trigonal Ti3W3Al2C4 [P3m1, no. 156], neutral C vacancy (VC) (site 4 of 4), 48-atom cell, chemical potentials of the pure elements / HSE06 (remark: doubtful: it includes the strain energy of another functional's geometry) / formation energy: 2.40 eV
monoclinic In3GaAl2N6(100) surface [C2, no. 5], 5.0 Å thin film / r2SCAN / VBM depth below vacuum: 5.16 eV
orthorhombic TiNbW2N4 [Amm2, no. 38], F replacing N (FN) (next to 2 Nb, 1 Ti and 3 W), on 1 of 12 sublattice sites / HSE06 (remark: doubtful: it includes the strain energy of another functional's geometry) / substitutional energy: 2.32 eV
orthorhombic Co2NiAgAl4 [Cmmm, no. 65], neutral Ag-on-Al antisite (AgAl), 32-atom cell, chemical potentials of the pure elements / MACE-MPA-0 (machine-learned potential) / formation energy: 1.41 eV
Ta4SnC2P, (11-20) film, about 8 Å thick (on the ordered crystal's own axes) / HSE03 / workfunction: 4.19 eV
trigonal Rb2AgRhCl6 [P-3m1, no. 164] / PBEsol (remark: without LO-TO splitting) / highest optical phonon frequency at Γ: 321 cm-1
tetragonal Y4ScAs5 [I4/m, no. 87], Ti replacing Sc (TiSc), on 1 of 4 sublattice sites / HSE06 / density of states within about 0.4 eV of the Fermi energy: 0.108 states/eV per atom
trigonal SrH2S2 [P-3m1, no. 164], atomically thin sheet, 4-layer / r2SCAN+D3(BJ) / cleavage energy: 0.26 J/m^2